Calculated properties

Task: estimate the r2SCAN with HSE06 band edges result for a vacancy on the sodium sublattice in RbNa₂BO₃ (Pmmn) (remark: further charges may be stable).
Answer: emission width at 300 K (electron capture at charge 0) 0.78 eV

Task: estimate the HSE06 result for a (10-11)-oriented Ag₃AuS₂ surface (R32) (terminated by Ag over S, from the bulk band edges).
Answer: ionization energy 6.22 eV

Task: estimate the HSE06 result for a (10-11)-oriented Sr₄PdO₆ surface (R-3c) (terminated by O over 2 Sr, from the bulk band edges).
Answer: electron affinity 0.87 eV

Q: What does r2SCAN give for the (010) surface of Sr2Pd2Ge (Fdd2) (ending in Ge over Sr and, on the other side, ending in Sr over 2 Pd)?
A: The mean surface energy is 0.93 J/m² and the mean tensile surface stress averaged over directions is 1.2 N/m.

Q: What does HSE06 give for an erbium self-interstitial in Cs₂NaErCl₆ (Fm-3m) (remark: 4f levels left out)?
A: The transition level above valence band (0/-1) is 6.30 eV and the transition level below conduction band (0/-1) is 0.42 eV.

Q: What does HSE06 give for a chemically disordered alloy of YₓCa₁₋ₓTiO₃ (x = 0.5) (Pnma)?
A: The calculated band gap is 1.23 eV.

Q: What does r2SCAN with HSE06 band edges give for an oxygen self-interstitial in LaTa₃O₉ (Pnma) (at the defect's most favorable μ limit)?
A: The formation energy with Fermi level in mid gap is 1.06 eV.

In the lab, SiC (3C, F-43m) shows a defect level above the valence band of 735 meV (for B, acceptor, cubic site, photoluminescence) and a defect level above the valence band of 350 meV, or 0.35 eV (for B, shallow acceptor).
Q: What does r2SCAN with HSE06 band edges give for B on C's site in 3C-SiC (F-43m) (remark: further charges may be stable)?
A: The transition level above valence band (0/-1) is 0.79 eV and the transition level below conduction band (0/-1) is 1.44 eV.

Task: estimate the r2SCAN with HSE06 band edges result for a substitutional fluorine impurity at the sulfur site in Sr₂Bi₂O₂S₃ (C2/m) (on the 4i (0.37, 0, 0.29) site) (remark: further charges may be stable).
Answer: zero phonon line (hole capture at charge -1) 1.29 eV, relaxation energy (hole capture at charge -1) 0.70 eV, mean phonon energy (hole capture at charge -1) 22 meV, lower bound on the Huang Rhys factor (hole capture at charge -1) 31.1, classical barrier to nonradiative capture (hole capture at charge -1) 0.12 eV and emission peak if radiative (hole capture at charge -1) 0.59 eV

Task: estimate the HSE06 result for V on Y's site in Rb2TbYO4 (P-3m1) (remark: 4f levels left out).
Answer: transition level above valence band (+2/+1) 1.70 eV, transition level below conduction band (+2/+1) 3.60 eV, transition level above valence band (+1/0) 2.45 eV, transition level below conduction band (+1/0) 2.86 eV, transition level above valence band (0/-1) 3.80 eV and transition level below conduction band (0/-1) 1.50 eV

Q: What does r2SCAN give for a (100)-oriented B2 TaRu surface (terminated by Ru over Ta)?
A: The work function is 4.06 eV.

Task: estimate the r2SCAN result for a (01-12)-oriented Sr₂YSbO₆ surface (R-3) (terminated by O over 2 Sr and, on the other side, terminated by 2 O over YSb).
Answer: mean surface energy 1.20 J/m², filled surface states above valence top 0.49 eV, empty surface states below conduction bottom 1.53 eV and mean tensile surface stress averaged over directions 1.2 N/m

Q: What does HSE06 give for the (102) surface of Mg2HgZnS4 (I-42m) (ending in Mg2HgZnS4 over Mg2HgZnS4, from the bulk band edges)?
A: The ionization energy is 6.87 eV.

Task: estimate the DD-RSH-CAM result for interstitial H in orthorhombic LaScO3 (Pnma).
Answer: transition level above valence band (+1/-1) 4.86 eV and transition level below conduction band (+1/-1) 2.36 eV

Task: estimate the r2SCAN result for a (001)-oriented PrCuSb₂ surface (P4/nmm) (terminated by 2 Sb over Pr and, on the other side, terminated by Pr over Sb).
Answer: mean surface energy 1.06 J/m² and mean tensile surface stress averaged over directions -0.7 N/m

Task: estimate the r2SCAN result for a (10-10)-oriented La₃AlVS₇ surface (P6₃) (terminated by S over S and La).
Answer: outer atoms move out from slab middle (S) -0.23 Å

Q: What does r2SCAN with HSE06 band edges give for a vacancy on the bismuth sublattice in Bi₂Ti₄O₁₁ (C2/c)?
A: The transition level above valence band (+1/-3) is 1.24 eV and the transition level below conduction band (+1/-3) is 2.36 eV.

Q: What does r2SCAN+rVV10 with HSE06 band edges give for Se vacancy in WMo2Te2Se4 (P3m1) (site 1a at 0 0 0.39, in the growth that favours it most)?
A: The formation energy with Fermi level in mid gap is 2.39 eV.

Task: estimate the HSE06 result for a germanium-vacancy complex (Ge_{Si}–V_{Si}) in Si.
Answer: transition level above valence band (+2/+1) 0.10 eV, transition level below conduction band (+2/+1) 1.05 eV, transition level above valence band (+1/0) 0.18 eV, transition level below conduction band (+1/0) 0.97 eV, transition level above valence band (0/-1) 0.70 eV and transition level below conduction band (0/-1) 0.45 eV

Task: estimate the r2SCAN result for a (112)-oriented BiOSe surface (I4/mmm) (terminated by Bi over Se).
Answer: outer atoms move out from slab middle (Bi) -0.46 Å

Task: estimate the r2SCAN result for a chemically disordered alloy of (CoₓRu₁₋ₓ)₂MnSn (x = 0.25) (Fm-3m).
Answer: formation energy -0.18 eV per atom

Q: What does r2SCAN with HSE06 band edges give for Pm on Na's site in KNa2BO3 (Pmmn) (in the growth that favours it most) (remark: further charges may be stable)?
A: The formation energy with Fermi level in mid gap is 0.80 eV.

Q: What does HSE06 give for a (110)-oriented AgMg₂GaTe₄ surface (I-42m) (terminated by AgGaTe₂ over Te, from the bulk band edges)?
A: The ionization energy is 5.93 eV.

Task: estimate the r2SCAN+rVV10 with HSE06 band edges result for a substitutional nitrogen impurity at the sulfur site in Ba₄SeS₃ (Cmmm) (crystallographic site 2d, (x, y, z) = (0, 0, 0.5)).
Answer: unpaired electrons (charge +2) 1, unpaired electrons (charge +1) 0.00, unpaired electrons (charge 0) 1 and unpaired electrons (charge -1) 0.00

Task: estimate the r2SCAN result for a (001)-oriented Ba₂TaO₅ surface (Pnma) (terminated by Ba over O).
Answer: calculated gap at face 1.09 eV

Task: estimate the r2SCAN result for a (100)-oriented CsNH₂SO₃ surface (P2₁/c) (terminated by H over O).
Answer: outer atoms move out from slab middle (H) 0.15 Å

Task: estimate the HSE06 result for a (11-20)-oriented Y₂AgAuS₄ surface (P-6m2) (terminated by Y₂AgAuS₄ over Y₂AgAuS₄, from the bulk band edges).
Answer: electron affinity 3.10 eV

Task: estimate the PBE0 result for the yttrium-yttrium pair (Y_{Hf}–Y_{Zr}) in HfZrO₄ (Pc) (ordered alloy) (remark: the host may rearrange around Y_Hf–Y_Zr(+2); the host may rearrange around Y_Hf(+1); the host may rearrange around Y_Zr(+1)).
Answer: binding energy (positive if they attract) (Y_Hf(+1) + Y_Zr(+1) → Y_Hf–Y_Zr(+2)) 0.63 eV

Task: estimate the HSE06 result for N on S's site in Ga5As3S3 (Pmm2) (site 2h at 0.5 0.34 0.27) (remark: further charges may be stable).
Answer: transition level above valence band (0/-1) 0.03 eV and transition level below conduction band (0/-1) 1.68 eV

Q: What does r2SCAN with HSE06 band edges give for F on O's site in Mg2ZnO3 (P-3m1) (site 2d at 1/3 2/3 0.83, in the growth that favours it most) (remark: further charges may be stable)?
A: The formation energy with Fermi level in mid gap is 0.06 eV.

Q: What does r2SCAN give for the (10-14) surface of La2MgRuO6 (R-3) (ending in 2 O over La2MgRuO2, from the bulk band edges)?
A: The ionization energy is 4.36 eV.

Task: estimate the r2SCAN+rVV10 result for a (001)-oriented CdIn₂SnAs₄ surface (I-42m) (terminated by a half layer of In over 2 As).
Answer: outer atoms move out from slab middle (In) -1.23 Å